compound  symmetry  case  method  result
Sc5MgAl4  P4/mmm, no. 123  -  r2SCAN  calculated density 2.98 g/cm^3; decomposition energy (negative if stable) 21 meV per atom; cohesive energy per atom 4.01 eV per atom; electronic density of states at the Fermi level N(E_F) 0.48 per eV per atom
Sr23Hf4RuO32  Cmmm, no. 65  -  HSE06  computed energy gap 3.40 eV
CaAg2Al3  P6/mmm, no. 191  neutral aluminum-site vacancy (VAl)  r2SCAN  net moment change per monovacancy (ΔM_vac) 0.00 Bohr magnetons
In4As3S  I-42m, no. 121  face: (0 0 1)  r²SCAN+rVV10, with faces that a learned potential relaxed and DFT didn't  E_form of a 5 nm particle from MLFF-relaxed slabs not re-relaxed in DFT -0.224 eV per atom
Na5AgO4  C2/m, no. 12  -  HSE06  computed E_g (direct) 2.84 eV
ScFe3Si2  P6/mmm  -  r2SCAN  B_0 151 GPa
K4ZrTe4  P42/nmc  -  r²SCAN+rVV10  formation enthalpy -1.22 eV per atom
ZnV3O8  Iba2, no. 45  -  HSE06  computed E_g (direct) 2.90 eV